Calculated properties

- amorphous Si3N4 surface with 4.3 NH2 nm⁻² and 4.3 NH nm⁻², reaction N-H* + Si3H8 → N-SiH(SiH3)2* + H2, lateral cell area 1.16 nm², under 10 Pa of gas: transition-state theory on r²SCAN+rVV10 (remark: this method missed its lab check on sticking probabilities; a higher saddle may lie on the way; a lower path may exist; its edge-sharing tetrahedra may be unusually reactive; one patch of a glass that a learned potential made; the slab has a lower form; with estimated vibrations) log10 of the prefactor of the reaction from the adsorbed state in s⁻¹ at 250 °C 11.1, log k (base 10, k in s⁻¹) for the surface reaction from the adsorbed state at 250 °C -1.6
- wet-etch step in which aqueous HF2⁻ breaks the Ge-Si bond of the SiGe cluster model Ge(GeH3)2(OH)-SiH3, 3 extra explicit H2O, [etchant] = 1 M, direct route, no adduct: ωB97M-V/SMD//B3LYP-D4 (remark: this method missed its lab check) E_elec(RC) rel. to isolated reactants -39.0 kJ mol⁻¹, electronic energy of the first transition state relative to the separated reactants (Ge-F forms and Ge-Si breaks) 80.5 kJ/mol, electronic energy of the post-cleavage intermediate (new group on the central atom) minus the sum of the electronic energies of the isolated reactants 74.2 kJ mol⁻¹, electronic energy of TS2 (H transfer) relative to the separated reactants 88.8 kJ mol⁻¹, electronic energy change from the isolated reactants to the product complex -57.5 kJ mol⁻¹
- O-covered Ir(111) (0.25 ML, fcc sites, 2×2), surface Ir atom (bonded to 9 Ir, and to Si of the adsorbate; 1.2 Å below the adsorbate-free surface's top heavy atom) beside reacted SiH2Cl2 (split into ClHSi (on Ir and O), OH (with O from the slab, with no bond to the surface) and Cl (on Ir)), 0.98 nm⁻² coverage: r²SCAN+rVV10 (remark: other products may be lower) shortest Ir–Ir bond 2.68 Å, largest bonded Ir–Ir distance 2.75 Å, r(Ir_surf–Si_ads) 2.32 Å
- a-InZnO (In:Zn = 1:3), Zn atom (bonded to 4 O at 1.94 to 2.03 Å) (the higher in coupling of 2 such), defect-free, melt-quenched sample 1: HSE06 on r²SCAN geometries (remark: such values missed their lab check; a learned potential made the glass) electric quadrupole interaction constant C_Q(⁶⁷Zn) 20.4 MHz
- rutile GeO2 (P42/mnm), Cu on Ge's site, charge -1, spin 1, about D2h symmetry: DD-PBE0 on HSE06 geometries net unpaired spin on all copper atoms combined 1.14 electrons, net unpaired spin on all germanium atoms combined 0.01 electrons, net unpaired spin on all oxygen atoms combined 0.85 electrons
- amorphous SiO2 network averaging 1/6 OH group per Si atom (model stoichiometry Si36O75H6), one CH4 molecule, at the limiting aperture of a single model cell, centered 0.54 Å from the closest atom of the undeformed glass, with a nearest contact of 2.27 Å from diffusant H to network O: transition-state theory on r²SCAN+rVV10 (remark: not checked against measurements; the glass is a bond-switching model; uncertain by an order of magnitude or more; a real film may be far more permeable) log₁₀[P/(mol m⁻¹ s⁻¹ Pa⁻¹)] (that cell, dilute gas, 25 °C) -30.6, log₁₀[P/(mol m⁻¹ s⁻¹ Pa⁻¹)] (that cell, dilute gas, 200 °C) -24.7, log₁₀[P/(mol m⁻¹ s⁻¹ Pa⁻¹)] (that cell, dilute gas, 400 °C) -21.6
- sinoite (disilicon dinitride oxide), Mn_Si center, most stable geometry for each charge state: DD-r²SCAN (remark: the supercell may bias an open shell's anisotropy; not checked against measurements) lowest eigenvalue of the elastic dipole tensor in charge state -2, with the Fermi level at the VBM (positive for lattice expansion) 10.1 eV, second-largest principal value of the elastic dipole tensor Pij at q = -2 with the Fermi level at the valence band edge (positive sign for expansion) 15.7 eV, P1 in the -2 charge state for EF = Ev (elastic dipole principal values ordered P1 ≥ P2 ≥ P3, positive for dilatation of the crystal) 22.2 eV
- interstitial fluorine in amorphous InGaZnO4, fluoride when the charge is -1, F bridging Zn, Zn and In at 2.02, 2.06 and 2.31 Å respectively, Fermi level at the CB minimum, μ_F taken from ½F2: HSE06 (relaxed in HSE06) (remark: a learned potential made the glass; not checked against measurements; one site in one model) energy of formation for charge state -1 -3.05 eV
- K-substituted polar orthorhombic ZrO2 with K on 6.25% of cation sites and 4.69% of the O sites vacant to compensate it, no applied stress, random alloy modelled by one Zr30K2O61 SQS, single-domain, axis convention: 1 the longest axis, 3 parallel to P on the fluorite-referenced branch: r²SCAN+rVV10 (remark: not checked against measurements; a more distorted form of the stress-free polar phase is lower) piezoelectric coefficient e33 -1.28 C/m², piezoelectric coefficient e31 -1.25 C/m², piezoelectric coefficient e32 -1.88 C/m², piezoelectric coefficient e15 -0.20 C/m², piezoelectric coefficient e24 0.50 C/m²
- GaAs (F-43m), ordered alloy with Si on 1 of 8 Ga sites, neutral Ga7SiAs8 cell of symmetry F-43m, in tension along [111], other stresses relaxed: HSE06 on r²SCAN geometries (remark: on a coarse k-mesh that may miss the band edges) Eg at the highest stress reached in r2SCAN (highest filled to lowest empty state, 0 if the impurity supplies carriers) 0.00 eV
- amorphous SiO2 with 4.1 OH per nm², reaction O-[C3H9Si]* + MoCl5 → O-MoCl4* + [C3H9Si]Cl at a full inhibitor layer of (dimethylamino)trimethylsilane (bound by SiMe3(NMe2) + H* → SiC3H9* + C2H7N; 2.8 per nm²), less one molecule per cell,, 1.45 nm² cell: r²SCAN+rVV10 (remark: not checked against measurements; an unconfirmed saddle; one patch of a glass that a learned potential made; the slab has a lower form) transition-state energy referenced to the reactants at infinite separation 1.19 eV, activation barrier from the adsorbed state 1.85 eV
- a rearranged form of bare C54-TiSi2(001), after adsorbing 7.7 Cl per nm², 1.57 nm² cell: r²SCAN+rVV10 (remark: a rebuilt layer, which a real surface needn't reach) back bonds broken per computational cell 13